hcp Mg (101̄0), d_slab = 16.5 Å by PBE+D3(BJ) → work function 3.70 eV [expt.: Mg (P63/mmc): work function 3.68 eV (polycrystal, photoelectric)]
alpha-cristobalite SiO₂ by DFT-PBEsol → electron effective mass 0.54 m_e [expt.: SiO2 (amorphous): electron mass 0.5 m_e (film, tunnelling effective mass, thermally grown thin oxide, Fowler-Nordheim tunnelling)]
InGaPSb (112̄0) in R3m, #160, d_slab = 6.4 Å by DFT-PBEsol → ionization potential 4.85 eV
Cs2O in Pnnm, H substituting for O, 1 in 8 by DFT-PBEsol → lattice constant a 7.091 Å, lattice constant b 6.994 Å, lattice constant c 4.213 Å, mean distance from the doped site to its 4 nearest neighbours 2.949 Å, change in volume per atom 10.33 %
ordered Cd₀.₇₅Zn₀.₂₅S in P4̄2m, #111, neutral Znᵢ, biaxially strained by -0.5% in the (001) plane, supercell of 32 atoms, pure-element chemical potentials by DFT-r2SCAN → formation energy 2.50 eV
Pb₃SeTe₂ in P3̄m1, #164 by DFT-PBEsol → lattice constant a 4.471 Å, lattice constant c 10.94 Å, density 8.381 g/cm³, mean distance to the nearest neighbour 3.138 Å, shortest distance between two atoms 3.071 Å
Ba₂SnO₄ (001) in I4/mmm, #139, d_slab = 20.2 Å by DFT-PBE → electron affinity 1.39 eV
RuAl in P4/mmm, #123, neutral V_Ru, biaxially strained by -2.4% in the (001) plane, cell of 32 atoms by DFT-PBEsol → density of states within about 0.4 eV of the Fermi level 0.702 states/eV per atom
SnPbS₂ (110) in P4/mmm, #123, d_slab = 5.9 Å by DFT-HSE06 → calculated band gap 2.01 eV [expt.: bulk SnPbS2 (Pnma): optical gap 1.05 eV]
FeB (001) in Cmcm, #63, d_slab = 8.9 Å by DFT-PBEsol → work function 5.12 eV [expt.: FeB (Pnma): work function 3.6 eV]
BiSb₃Se₂Te₄ in Pm, #6, 2D form, number of layers: 2 by HSE06@PBE → ionization potential 4.85 eV
TaSiAs in P4/nmm, #129, neutral V_Si, 24-atom supercell by DFT-PBE → density of states within about 0.4 eV of the Fermi level 0.315 states/eV per atom
Ta₂NbN₃ in Amm2, #38, C_N (next to 4 Nb and 2 Ta), sublattice concentration 1/15 by MACE-MPA-0 (machine-learned potential) → substitution energy 1.90 eV
V₂Mn (0001) in P3̄m1, #164, d_slab = 10.4 Å by SevenNet-l3i5 (machine-learned potential) → surface energy 2.99 J/m2
ordered Ga₀.₅Al₀.₅As (112̄0) in R3m, #160, d_slab = 8.0 Å by DFT-HSE06 → ionization potential 5.60 eV
TiNb3Li4 in Im-3m by DFT-PBEsol → density of states within about 0.4 eV of the Fermi level 0.651 states/eV per atom, highest zone-centre vibration of the computed cell 486.4 cm⁻¹
Hf2TaNbWC5 in Cm by PET-OMat-S (machine-learned potential) → transverse speed of sound in a polycrystal 3.733 km/s, elastic Debye temperature 545.3 K
ThSi2-type BaGe₂ (110), d_slab = 6.7 Å by BLYP → work function 2.44 eV
NbMoCN in P3m1, #156, Sb_Mo, 25% Sb doping by DFT (LDA) → density of states within about 0.4 eV of the Fermi level 0.439 states/eV per atom
Cd₄ZnS₃Se₂ (100) in Imm2, #44, d_slab = 6.2 Å by DFT-r2SCAN (remark: doubtful: it includes the strain energy of another functional's geometry) → surface energy 0.43 J/m2
TiNbSi₄ in C2, #5, Hf_Ti, sublattice concentration 1/5 by DFT-PBE (remark: doubtful: it includes the strain energy of another functional's geometry) → substitution energy 0.19 eV
CdIn₄As₄Se in R3m, #160 by DFT-r2SCAN (remark: doubtful: it includes the strain energy of another functional's geometry) → formation energy -0.45 eV/atom
wurtzite AlN (101̄0), d_slab = 8.1 Å by PET-OMAD-S (machine-learned potential) → surface energy 2.24 J/m2
MnGeO₃ in R3c, #161, neutral V_Mn, 40-atom supercell by DFT-PBE → net spin moment of the cell 2.926 μB, largest spin moment on one atom 3.937 μB
SrCaPCl in P4/mmm, #123 by DFT-r2SCAN → calculated smallest direct gap 0.434 eV
Sn2SeTe in C2/m, sheet, 2 layers by rev-vdW-DF2 → ionization potential 4.42 eV
ZnGe2SiTe2 in R3m, neutral Te-on-Zn antisite, 24-atom cell by DFT (LDA) → density of states within about 0.4 eV of the Fermi level 0.230 states/eV per atom
fluorite-type Al₂Cu (110), d_slab = 4.1 Å by DFT (LDA) → work function 4.58 eV
ScInAlN₃ in P3m1, #156, neutral Nᵢ, 24-atom supercell by rSCAN → calculated widest gap near the Fermi level 0.807 eV, calculated gap between filled and empty levels 0.000 eV
CoNi₃Si₈ in Pm3̄m, #221, Al_Si, 6.25% Al doping by DFT-PBEsol → density of states within about 0.4 eV of the Fermi level 0.187 states/eV per atom
SnSiGe2 in Pmm2, P substituting for Si, 25% P by DFT-PBEsol → calculated gap between filled and empty levels 0.000 eV
Ga₃SbAs₂ in P3m1, #156 by DFT-PBE → volume 25.8 Å³/atom